Calculated properties

Formula & System & Method & r(Cl-Zr), bond formed, in the product geometry [Å] & r(Si-O), bond formed, in the product geometry [Å] \\
\hline
bare monoclinic ZrO$_2$($\bar{1}$11) & reaction SiCl3* → SiCl2* + Cl* (further dissociation; following Si2Cl6 → SiCl3* + SiCl3*; the grafted Si is bonded to one O of the surface; SiCl3 = trichlorosilyl), 1.33 nm² cell & r²SCAN+rVV10 & 2.81 & 1.62 \\